Calculated properties

Task: estimate the DD-PBE0 on HSE06 geometries result for an Ag_Mg center in B1 magnesium monoxide (charge +2, spin 1/2, about D4h symmetry, nucleus: Mg with 6 O at 2.05 to 2.17 Å, 3.03 Å from the atom with the most spin, mean of 8 alike) (remark: the isotropic part lacks core polarization).
Answer: ²⁵Mg Fermi contact term a_iso 0.77 MHz and b(²⁵Mg) = (A∥ − a)/2 -0.09 MHz